LC-ωPBE predicts that a Ga dangling bond with two As and one O back-bond near the Al2O3/cation-terminated In0.5Ga0.5As(001) interface (0.5 Å into the In0.5Ga0.5As from interface 1, the upper cation-terminated (001) face of In0.5Ga0.5As against Al2O3, total charge 0, reaction: among the atoms of Ga• + NH3, a step that breaks N-H and forms Ga-H and Al-O) (remark: one path at one site in one model; a more direct path may be much lower; an end point may not be fully relaxed; not checked against measurements) has an energy of the transition state with respect to the neutral dangling bond plus free NH3 of 1.40 eV.